DFT results

Within PBEsol, BaAu2SnS4 (#23) is found to have an atomic volume of 25.4 Å³/atom.
Within PBEsol, MgZnO2 (#115) (remark: without LO-TO splitting) is found to have an ω_max(Γ) of 531 cm⁻¹.
Within GW (G0W0@PBEsol), PbCaS2 (R-3m) is found to have a calculated min. direct gap of 2.510 eV.
MnP-type PdSi (Pnma) (-3.6% biaxial strain in the (100) plane) was studied in PBEsol (remark: without LO-TO splitting), where its ω_max(Γ) equals 397 cm⁻¹.